Computed values

compound, space group, system, theory, remark, result
Al3Mo13, "Amm2, orthorhombic", -, HSE06, -, density of states N(E) averaged over approximately EF ± 0.4 eV 0.493 states/eV per atom
Ti3Si5C8, "P3m1, trigonal", -2% (11-20) biaxial strain, HSE06, -, length of lattice vector a 3.124 angstrom; c 20.40 angstrom; volumetric mass density 3.603 g/cm³; average distance from each atom to its closest neighbor 1.883 angstrom; min. Si–1NN distance 1.837 angstrom; longest Si bond length in the first coordination shell 1.918 angstrom
CdLaAu2Zn2, P-3m1, +2.25% uniaxial strain along [11-20], HSE06, -, density of states N(E) averaged over approximately EF ± 0.2 eV 0.436 states/eV per atom; strain energy per atom 3.080 meV/atom; applied uniaxial stress (σ > 0 for tension) 1.988 GPa
Li3Dy, "Fm-3m, cubic", constrained to the Mg3Dy lattice, GGA-PBEsol, -, largest atomic spin magnetic moment 4.552 Bohr magnetons
ScGa3Al3N7, "Cm, monoclinic", under uniaxial strain of -4.5% in the [010] direction, MACE-MPA-0 (machine-learned potential), -, strain energy per atom 19.44 meV/atom; applied uniaxial stress (σ > 0 for tension) -12.36 GPa
Mg2Hg3S2Te3, R3m, -, MACE-MPA-0 (machine-learned potential), -, "elastic modulus C44 10.29 GPa; ν_VRH 0.342; longitudinal sound velocity vl (polycrystalline) 3.123 km/s; speed of sound (shear waves, polycrystal) 1.530 km/s; Debye characteristic temperature from elastic data 161.2 K"
CO2, P42/mnm, at 2 GPa, LAK, -, electron effective mass 0.67 mₑ
CSe2, "P4_2/mnm, tetragonal", -, rVV10, doubtful, reciprocal of the direction-averaged inverse hole effective mass 0.965 mₑ
TaAu2, Immm, -, PET-OMat-S (machine-learned potential), without LO-TO splitting, highest phonon wavenumber at q = 0 (without LO–TO splitting) 149 1/cm
ordered Ga0.625Al0.375Se0.875S0.125, "P3m1, trigonal", at 0.5 gigapascals, HSE06+D3, -, computed direct band gap 1.812 eV; reciprocal of the direction-averaged inverse hole effective mass 0.587 mₑ
Hf4Fe3Rh, Pmmm, -, mBEEF, doubtful: it includes the strain energy of another functional's geometry, formation energy per atom -0.50 eV/atom
ordered In0.8Al0.2P0.8Sb0.2, "Imm2, orthorhombic", +1.5% (001) biaxial strain, HSE06, -, strong-absorption onset (α = 10 μm⁻¹) 2.404 eV; reflectivity at 589 nm 31.36 %; refractive index at a wavelength of 589 nm 3.518; refractive index at a wavelength of 193 nm 1.417; 193 nm extinction coefficient 2.555
Ba2CuPd3Zn4, "C222, orthorhombic", under uniaxial strain of -1% in the [100] direction, r²SCAN, -, density of states N(E) averaged over approximately EF ± 0.2 eV 0.453 states/eV per atom; strain energy per atom 0.319 meV/atom; applied uniaxial stress (σ > 0 for tension) -0.349 GPa
Mn3Ni5, "Cmmm, orthorhombic", under uniaxial strain of +2% in the [010] direction, PET-OMat-S (machine-learned potential), -, mean atomic volume 11.8 Å³ per atom
ordered MgGa0.5Al1.5O4, "R3m, rhombohedral", +2.4% (10-10) biaxial strain, DD-RSH-CAM, -, computed direct band gap 6.938 eV
La4MnPdN4, "Cmmm, orthorhombic", -, r²SCAN, -, computed band-gap energy 0.00 eV